Computed values

Q: What does hybrid DFT (HSE06) give for Ti5O7 [C2/m]?
A: The calculated bandgap energy is 0.00 eV.

Q: What does LAK give for PtRuO4 [I41md]?
A: The calculated bandgap energy is 0.36 eV.